Calculated properties

Task: estimate the HSE12 result for an Ir dopant on a Bi site in rhombohedral AlBiO₃ in R3c, rhombohedral (25% Ir).
Answer: theoretical widest DOS gap near the Fermi level EF 3.912 eV and theoretical energy of the lowest unoccupied state relative to the highest occupied state 3.912 eV

In the lab, undoped Ag2CdGeS4 (orthorhombic) shows a band gap of 2.32 eV.
Q: What does HSE06 give for Hg_Cd in wurtz-stannite Ag₂CdGeS₄ (1 in 4)?
A: The theoretical widest DOS gap near the Fermi level EF is 1.648 eV and the theoretical energy of the lowest unoccupied state relative to the highest occupied state is 1.648 eV.

Task: estimate the PBEsol result for a (101̄0)-oriented surface of V₂CrB₆ (vanadium chromium boride) in P6/mmm, hexagonal (4.4 Å film).
Answer: average DOS within approximately ±0.2 eV of the Fermi level 0.390 states/eV per atom and largest local spin magnetic moment μ_spin 0.000 μ_B

Q: What does PBEsol give for a (1 1 0)-oriented surface of InAlSe₂ (indium aluminum selenide) in P1̄, triclinic (14.1 Å film)?
A: The average distance from each atom to its closest neighbor is 2.527 Å, the film thickness measured between the outermost atomic centers is 13.08 Å and the separation of the closest pair of atoms is 2.270 Å.

Q: What does PBEsol give for K_Ba (9-fold site) in Ba₃SrPt₂O₉ (barium strontium platinum oxide) in P3̄m1, trigonal (1 in 6)?
A: The average DOS within approximately ±0.4 eV of the Fermi level is 0.658 states/eV per atom.

Task: estimate the WC result for a (112̄0)-oriented surface of La-Au-Al compound La₂Au₆Al in P3̄m1, trigonal (6.3 Å film).
Answer: average DOS within approximately ±0.2 eV of the Fermi level 0.490 states/eV per atom

Q: What does HSE06 give for the (010) surface of Ti2RuCoSi2 in Pmn21 (12.2 Å film)?
A: The E_vac − EF is 4.88 eV.

Task: estimate the SOGGA result for the Y-Sc-Rh-Ni compound YScRhNi in F4̄3m, cubic.
Answer: average DOS within approximately ±0.4 eV of the Fermi level 0.633 states/eV per atom

Q: What does r²SCAN+D3(BJ) give for v_Ga× (next to 1 In and 3 Te) in InGa₂TeSe₂ in P3m1, trigonal (48-atom cell)?
A: The average outward displacement of the defect's nearest neighbors is -0.544 Å and the largest displacement magnitude among host-lattice atoms is 1.019 Å.

Task: estimate the r²SCAN+D3(BJ) result for Nowotny–Juza LiZnAs.
Answer: mean atomic volume 16.7 Å3/atom

Task: estimate the HSE06 result for a (1 1 0)-oriented surface of Heusler ThAu₂In (12.5 Å film).
Answer: E_vac − EF 4.03 eV

Task: estimate the PET-OMAD-S+D3(BJ) (machine-learned potential) result for In₂Te₅ (indium telluride) in C2/m, monoclinic.
Answer: Hill shear modulus 17.37 GPa, Young's modulus (Voigt–Reuss–Hill average) 44.24 GPa and Poisson's ratio νH in the Hill approximation 0.274

Task: estimate the HISS result for Mn_Sb× (4-fold site) in YbMnSb₂ (ytterbium manganese antimonide) in P4/nmm, tetragonal (32-atom cell).
Answer: net spin magnetisation per cell 4 μ_B and largest local spin magnetic moment μ_spin 4.199 μ_B

Task: estimate the PBEsol result for a (101̄1)-oriented surface of Fe-Co compound Fe₅Co₂ in R3̄m, rhombohedral (10.1 Å film).
Answer: average DOS within approximately ±0.2 eV of the Fermi level 0.706 states/eV per atom, near-EF spin polarization -38.60 % and largest local spin magnetic moment μ_spin 2.876 μ_B

Task: estimate the LDA result for the (100) surface of Ni3CuAl2 in Cmmm (5.2 Å film).
Answer: E_vac − EF 4.54 eV

Q: What does PBEsol+DMFT give for a (1 0 0)-oriented surface of Fe₂Co₅Si (iron cobalt silicide) in Pbam, orthorhombic (4.8 Å film)?
A: The maximum PM-phase persistent d-shell moment is 2.735 μ_B and the instantaneous d-shell moment (maximum over sites) is 2.892 μ_B.